Calculated properties

Q: What does RPBE give for C diffusion along the Σ9 (111)/(-1-15)[1-10] asymmetric tilt grain boundary in fcc Cu (remark: the same calculation in r2SCAN missed its lab check; metastable, as the host can rebuild around the defect)?
A: The energy of interstitial C above the most favourable C configuration there is 0.00 eV.